Computed values

| crystal | symmetry | theory | G0W0 electron lifetime at 2 eV [fs] | G0W0 electron inelastic mean free path at 2 eV [nm] | G0W0 electron inelastic mean free path at 5 eV [nm] | G0W0 hole lifetime at 2 eV [fs] | hole IMFP at 2 eV (G0W0) [nm] |
|---|---|---|---|---|---|---|---|
| Mo1 Pd2 | Immm | G0W0 from r2SCAN | 4.0 | 2.2 | 1.6 | 8.4 | 2.3 |